First-principles data

With r2SCAN+U, we obtain for szomolnokite (FeSO₄·H₂O) a shear elastic modulus of 25 GPa and a Young's modulus of 64 GPa.
With DFT (r2SCAN), we obtain for MgCrN2 (P63/mmc) (no spin) a shear elastic modulus of 207 GPa and a Young's modulus of 490 GPa.
With DFT (r2SCAN), we obtain for Heusler Pd₂MnSn a shear elastic modulus of 35 GPa and a Young's modulus of 98 GPa.
Calculations on Rh2Pt3In6 (P4/mmm) with DFT-PBE yield a shear elastic modulus of 19.1 GPa and a Young's modulus of 55 GPa.
With DFT (r2SCAN), we obtain for ScNi₄Si₄ (#123) a shear elastic modulus of 37 GPa and a Young's modulus of 102 GPa.
Calculations on LiSc2Si2 (P4/mbm) with DFT (r2SCAN) yield a shear elastic modulus of 52 GPa and a Young's modulus of 128 GPa.
Calculations on PaCl4 (I41/amd) with DFT (r2SCAN) yield a shear elastic modulus of 19.5 GPa and a Young's modulus of 50 GPa.
With r2SCAN+U, we obtain for R-manganese dioxide a shear elastic modulus of 83 GPa and a Young's modulus of 210 GPa.
With DFT (r2SCAN), we obtain for Li5Be2Cd3P5 (C2) a shear elastic modulus of 47 GPa and a Young's modulus of 113 GPa.
Calculations on SrFeCuAs2 (I-4m2) with DFT (r2SCAN) yield a shear elastic modulus of 30 GPa and a Young's modulus of 77 GPa.
With DFT (r2SCAN), we obtain for Sc₂Ni₂Ge (#127) a shear elastic modulus of 40 GPa and a Young's modulus of 108 GPa.
With DFT-PBE, we obtain for cesium aluminum molybdate (CsAlMo₂O₈) (#164) a shear elastic modulus of 18 GPa and a Young's modulus of 44 GPa.